Simulation summary

Ti4NiCu (space group P4/mmm)
functional: DFT-HSE06
density of states within about 0.4 eV of the Fermi energy: 0.507 states/eV per atom

Ti3Ru (space group Cmcm), nickel-for-ruthenium substitution, 1 out of 8
functional: DFT-PBEsol
density of states within about 0.4 eV of the Fermi energy: 1.054 states/eV per atom

Ta4Nb2Mo (space group Cmmm)
functional: DFT-PBEsol
mean atomic volume: 17.7 Å³ per atom

Sc4FeBi (space group C2/c)
functional: r2SCAN+SOC
mean atomic volume: 22.8 Å³ per atom

NbRhPtCu (space group I-4m2), iron-for-platinum substitution, 1 out of 8
functional: DFT-PBEsol
density of states within about 0.4 eV of the Fermi energy: 0.510 states/eV per atom
spin polarisation near the Fermi level: -12.99 %
total magnetization of the cell: 1.357 μ_B
maximum local spin moment: 1.664 μ_B

WRu2Zn (space group Fm-3m)
functional: vdW-DF3-opt1
density of states within about 0.2 eV of the Fermi energy: 0.166 states/eV per atom
Fermi-surface average of v_F: 4.819 10⁵ m/s

SnZrBr6 (space group R-3), (11-20) surface, 13.6 Å film
functional: DFT-r2SCAN
remark: doubtful: the cells may differ in a second way, such as a distortion that only some of them made, so their differences needn't come from the stated change
EA: 4.37 eV

MgRhSi2 (space group Cmcm)
functional: DFT-r2SCAN
calculated band gap: 0.00 eV